{"formula": "K2NaCrF6", "sg": "Fm-3m", "case": "(110) surface, 5.8 Å film", "xc": "r2SCAN", "largest spin moment on one atom [μB]": 2.500}
{"formula": "Na5BrI4", "sg": "I4/mmm", "case": "S_I (site 2 of 2), 1/12 substitution", "xc": "SevenNet-0 (machine-learned potential)", "substitution energy [eV]": 1.89}
{"formula": "As3Se4", "sg": "R-3m", "xc": "rVV10", "lowest optical phonon at the zone centre (negative if imaginary) [cm⁻¹]": -42.65}
{"formula": "PtNi2Al3", "sg": "P-3m1", "case": "(10-10) surface, 3.6 Å film", "xc": "HISS", "remark": "doubtful: it includes the strain energy of another functional's geometry", "surface energy [J/m²]": 2.09}
{"formula": "Fr3KCl4", "sg": "Cmmm", "xc": "HSE06", "shear modulus (Hill average) [GPa]": 6.32, "Young's modulus (Hill average) [GPa]": 16.35, "Poisson's ratio (Hill average)": 0.293, "longitudinal speed of sound in a polycrystal [km/s]": 2.291, "transverse speed of sound in a polycrystal [km/s]": 1.239, "elastic Debye temperature [K]": 117.7}
{"formula": "Sr3CaFe4O12", "sg": "P4/mmm", "case": "Zn substituting for Fe, 1 in 8", "xc": "r2SCAN+rVV10", "remark": "doubtful: it includes the strain energy of another functional's geometry", "substitution energy [eV]": 1.41}
{"formula": "TlCdAsBr6", "sg": "P312", "xc": "SevenNet-l3i5 (machine-learned potential)", "elastic constant C44 [GPa]": 5.31, "Poisson's ratio (Hill average)": 0.316, "longitudinal speed of sound in a polycrystal [km/s]": 2.083, "transverse speed of sound in a polycrystal [km/s]": 1.080, "elastic Debye temperature [K]": 108.8}
{"formula": "palladium germanide Pd25Ge9", "sg": "P-3", "xc": "TASK", "density of states within about 0.4 eV of the Fermi level [states/eV per atom]": 0.387}
{"formula": "titanium aluminum nitride Ti2AlN", "sg": "R3m", "case": "neutral Vac_Ti (site 2 of 2), periodic cell with 28 atoms", "xc": "optB88-vdW", "density of states within about 0.4 eV of the Fermi level [states/eV per atom]": 0.487}
{"formula": "Sc-Cu compound Sc3Cu2", "sg": "P4/mmm", "case": "(1 1 0) surface, t_film = 9.1 Å", "xc": "PBEsol", "work function [eV]": 3.41}
{"formula": "SrSnTeO6 (11-20)", "sg": "P312", "case": "t_film = 10.7 Å", "xc": "HISS+SOC", "computed smallest direct gap [eV]": 4.397}
{"formula": "Sr-Ir-Rh compound Sr6IrRh", "sg": "Amm2", "case": "neutral Vac_Sr (site 2 of 4), 24-atom supercell, referenced to the pure elements", "xc": "PET-OMat-S (machine-learned potential)", "formation energy [eV]": 1.88}
{"formula": "magnesium iron bismuth oxide MgFeBi2O6", "sg": "R3", "case": "As_Bi (site 2 of 2), 1/8 substitution", "xc": "r2SCAN", "mean distance from the doped site to its 6 nearest neighbours [Å]": 1.901, "change in volume per atom [%]": -1.297}
{"formula": "Ta-W-Mo compound TaW2Mo", "sg": "Fm-3m", "case": "(1 1 0) surface, t_film = 9.0 Å", "xc": "HSE03+SOC", "work function [eV]": 4.75}
{"formula": "Fe-Pd-Pt compound Fe2PdPt5", "sg": "I4/mmm", "xc": "LDA", "remark": "not the ground state", "density of states within about 0.4 eV of the Fermi level [states/eV per atom]": 1.130, "spin polarisation near the Fermi level [%]": -40.24, "shear modulus (Hill average) [GPa]": 101.9, "Young's modulus (Hill average) [GPa]": 271.2, "largest spin moment on one atom [μB]": 3.114, "magnetocrystalline anisotropy (positive for an easy axis) [meV/atom]": 0.453}
{"formula": "Sc-Pd-Zn compound Sc3Pd2Zn3", "sg": "P-62m", "case": "neutral Pd_i, 24-atom supercell, referenced to the pure elements", "xc": "vdW-DF-cx", "remark": "doubtful: it includes the strain energy of another functional's geometry", "formation energy [eV]": -1.54}